First-principles data

According to PBEsol on HSE06 geometries, Lu on Hf's site next to W on Hf's site in monoclinic HfO2 [P21/c] (charge -1, spin 1, about C1 symmetry) has a net spin on all the Hf atoms of 0.13 electrons, a net spin on all the Lu atoms of 0.00 electrons, a net spin on all the O atoms of 0.51 electrons and a net spin on all the W atoms of 1.37 electrons.